Simulation summary

Formula; Space group; Theory; Result
Be2(NH3)B2N2F4; P3; r2SCAN+rVV10; "ρ 1.86 g/cc; energy above the convex hull of competing phases 15 meV/atom; cohesive energy per atom 5.24 eV/atom"
PoSe3; Cmcm, No. 63; optB86b-vdW; "ρ 6.59 g/cc; energy above the convex hull of competing phases 88 meV/atom; electronic density of states at the Fermi level N(E_F) 0.04 per eV per atom"
CdIn2GeAs4; I-4; rev-vdW-DF2; "ρ 5.42 g/cc; energy above the convex hull of competing phases 17 meV/atom"
Tl2Mg2O5; P63/mmc, No. 194; DFT-r2SCAN; "ρ 7.09 g/cc; energy above the convex hull of competing phases 167 meV/atom; cohesive energy per atom 4.00 eV/atom"
WAl2; P6422, No. 181; DFT-r2SCAN; "ρ 8.67 g/cc; energy above the convex hull of competing phases 162 meV/atom; cohesive energy per atom 5.07 eV/atom; electronic density of states at the Fermi level N(E_F) 0.73 per eV per atom"
W3S4; R-3, No. 148; DFT-r2SCAN; "ρ 8.40 g/cc; energy above the convex hull of competing phases 184 meV/atom; cohesive energy per atom 5.70 eV/atom; electronic density of states at the Fermi level N(E_F) 0.49 per eV per atom"
IrZn2; Cmmm, No. 65; r2SCAN+rVV10; "ρ 13.22 g/cc; cohesive energy per atom 3.88 eV/atom; electronic density of states at the Fermi level N(E_F) 0.33 per eV per atom"
Al2WCN2; R3m, No. 160; DFT-r2SCAN; "ρ 7.37 g/cc; energy above the convex hull of competing phases 228 meV/atom; cohesive energy per atom 6.31 eV/atom; electronic density of states at the Fermi level N(E_F) 0.20 per eV per atom"